Computed values

| Formula | Symmetry | System | Method | E_strain [meV atom⁻¹] | Average in-plane normal stress (+ tensile, − compressive) [GPa] |
|---|---|---|---|---|---|
| monoclinic calcium tungstate | P2/c | (100)-plane biaxial strain: +1.6% | PBEsol | 3.192 | 2.474 |
| YSc3O8 | Cm | +0.8% biaxial strain in the (010) plane | SevenNet-l3i5 (machine-learned potential) | 1.057 | 1.850 |